First-principles data

r2SCAN predicts that TaNbAsP [Pm] (superlattice with a 2 + 2 repeat) has a volume per atom of 16.7 A^3/atom.
PBEsol predicts that HfNbSi2C4 [Pm] (superlattice with a 2 + 2 repeat) has a volume per atom of 12.1 A^3/atom.
r2SCAN gives InGa2AsPSb [Pmn21] (2 + 2 superlattice) a mass per unit volume of 5.230 g/cm3, an average nearest-neighbor distance of 2.479 Å, a lattice parameter along the a axis of 12.56 Å, a b-axis lattice constant of 8.287 Å, a length of lattice vector c of 5.880 Å and an average bond length from As to its 4 closest atoms of 2.524 Å.
PBEsol0 predicts that Sn2Ge2SeSTe2 [Pm] (superlattice with a 1 + 1 repeat) (remark: doubtful: differences from other cells or methods may come from unequal k-meshes, smearings or other settings) has a calculated electronic band gap of 1.21 eV.
PBEsol predicts that TiGaRuIr [R-3m] (4 + 4 superlattice) has a heat of formation of -0.67 eV atom⁻¹.
Measurements on GaTe (C2/m) find a formation enthalpy of -78 kJ/mol (298 K, calorimetry). RPA@r2SCAN gives rock salt gallium monotelluride a heat of formation of -0.23 eV atom⁻¹.
r2SCAN predicts that Ta3FeNi intermetallic [Cmme] (superlattice with a 2 + 2 repeat) has a mean density of states in a window of roughly ±0.4 eV centred on E_F of 0.795 states/eV per atom, a degree of spin polarisation around E_F of -13.90 % and a largest single-site spin moment (m_max) of 2.363 Bohr magnetons.
LAK predicts that OsRuN4 [Pmn21] (2 + 2 superlattice) (remark: doubtful: it includes the strain energy of another functional's geometry) has a heat of formation of 0.37 eV atom⁻¹.